## L21 TiCu$_{2}$Al, Ga$_{\mathrm{Al}}$, substituted fraction x = 1/8
GGA-PBEsol results
substitution energy: 0.20 eV

## K$_{2}$PbSeTe (space group P$\bar{1}$), Sn$_{\mathrm{Pb}}$, substituted fraction x = 1/6
r²SCAN results
substitution energy: 0.11 eV

## yttrium copper lead sulfide YCuPbS$_{3}$ (space group Pnma), Sb$_{\mathrm{Pb}}$, substituted fraction x = 1/8
vdW-DF-cx results
remark: doubtful: it includes the strain energy of another functional's geometry
substitution energy: 2.08 eV

## TiSn2S2Se4 (space group P-3m1), Zr substituting for Ti, 1 in 4
r²SCAN+D3(BJ)-ATM results
substitution energy: -0.94 eV

## In5Al3Sb8 (space group Amm2), Se substituting for Sb (site 4 of 6), 1 in 16
LDA results
substitution energy: -0.20 eV

## intermetallic MgNiIn$_{5}$ (space group P4/mmm), Ca$_{\mathrm{Mg}}$, substituted fraction x = 1/4
WC results
substitution energy: -1.53 eV

## ZnInSn (space group F-43m), Li substituting for Zn, 1 in 8
HSE06 results
substitution energy: -0.70 eV

## intermetallic TaPd$_{2}$ (space group Immm), Cd$_{\mathrm{Ta}}$, substituted fraction x = 1/9
GGA-PBEsol results
substitution energy: 1.11 eV